polar orthorhombic (Pca21) ZrO$_{2}$ with Ga on 6.25% of the cation sites and compensating vacancies on 1.56% of the O sites, (001) film with ε$_{xx}$ = ε$_{yy}$ = -1% in the film plane, one quasirandom Zr$_{30}$Ga$_{2}$O$_{63}$ supercell, monodomain, index 1 for the long axis, index 3 for the polarization direction relative to fluorite by GGA-PBEsol (remark: not checked against measurements) -> elastic tensor component C$_{11}$ 347 GPa, elastic tensor component C$_{22}$ 378 GPa, elastic tensor component C$_{33}$ 389 GPa, elastic tensor component C$_{23}$ 138 GPa, elastic tensor component C$_{13}$ 112 GPa, elastic tensor component C$_{12}$ 157 GPa
vacancy-compensated, anion-doped Pca2₁ HfO$_{2}$ with N on 3.12% of anion sites and 1.56% of O sites empty, monodomain (111) film under -2% biaxial epitaxial strain, Hf$_{32}$O$_{61}$N$_{2}$ cell, long axis along 1, polarization (relative to fluorite) along 3 by r²SCAN (remark: not checked against measurements) -> elastic tensor component C$_{11}$ 435 GPa, elastic tensor component C$_{22}$ 427 GPa, elastic tensor component C$_{33}$ 430 GPa, elastic tensor component C$_{23}$ 149 GPa, elastic tensor component C$_{13}$ 138 GPa, elastic tensor component C$_{12}$ 178 GPa